Simulation summary

Q: What does r2SCAN+U give for FeV2O6 (C2/c) (temperature: 300)?
A: The r2SCAN+U BTE 4ph share of heat-carrying phonon scattering at T = 300 K is 21.7 % and the MFP above which phonons contribute half of κ_L at 300 K from the Boltzmann transport equation with r²SCAN+U is 5.6 nm.

Task: estimate the r2SCAN+U result for K₂GaV₃O₁₀ (#33).
Answer: heat of formation -2.36 eV/atom

Q: What does r2SCAN give for LaCu₃O₄ (#223)?
A: The cell volume per atom is 11.9 A^3/atom.

Q: What does r2SCAN+U give for NaCa2GdFe4Ti8O24 (Pmm2)?
A: The min ω_opt(Γ) is 56 cm-1.

Q: What does r2SCAN+rVV10 give for ThW6Te8 (R-3)?
A: The crystallographic density D_x is 10.47 g/cm^3 and the cohesive energy per atom is 5.31 eV/atom.

Q: What does r2SCAN give for LaSb₃Te₇Se₂ (#160)?
A: The net magnetic moment μ is 0.00 μ_B/atom.

Task: estimate the HSE06 result for NiGeO₃ (#62) (temperature: 300).
Answer: HSE06-BTE ratio of four-phonon to total scattering for heat-conducting modes at T = 300 K 4.4 % and MFP below which phonons contribute 50% of κ_lat at 300 K (HSE06, BTE) 74.8 nm

Q: What does BSE on r2SCAN give for Rb3KLi2Y2(O2)F10 (C2/c) (element: O)?
A: The BSE depth of the lowest-energy O K-edge XAS peak below the CBM is 6.4 eV and the X-ray linear dichroism (XLD) at the oxygen K edge is 17.32 Mb.

Task: estimate the r2SCAN result for Be₃ScO₃F₃ (#146).
Answer: cell volume per atom 9.3 A^3/atom

Task: estimate the r2SCAN+rVV10 result for the (010) surface plane of ordered CdSb₀.₅As₀.₅ (#29).
Answer: ionisation energy 4.88 eV

Task: estimate the r2SCAN+D4 result for GeSiTe₃ (#148).
Answer: theoretical bandgap 0.00 eV

Q: What does r2SCAN give for Rb₆CaF₈ (#225)?
A: The incompressibility is 29 GPa.

Q: What does r2SCAN give for PrFeO₄ (#36)?
A: The cell volume per atom is 11.6 A^3/atom.

Q: What does Boltzmann equation in r2SCAN give for LiLuPt₃Be₁₃ (#156) (temperature: 300)?
A: The directionally averaged lattice contribution to the thermal conductivity at 300 K (DFT, r2SCAN) is 5.78 W/(m K), the smallest principal value of the lattice thermal conductivity tensor at 300 K from the Boltzmann transport equation with r²SCAN is 4.13 W/(m K), the ratio of largest to smallest principal lattice thermal conductivity at 300 K from the phonon Boltzmann equation at the r²SCAN level is 1.60, the mean relative phonon linewidth at 300 K (r2SCAN) is 1.2 % and the fraction of the phonon thermal conductivity carried by interband tunneling at 300 K (r2SCAN BTE) is 5.36 %.

Q: What does r2SCAN+rVV10 give for LiMgAuAl₂O₅ (#11)?
A: The cell volume per atom is 9.5 A^3/atom.

Task: estimate the r2SCAN+rVV10 result for SrLa3Te4 (Pm-3m).
Answer: incompressibility 55 GPa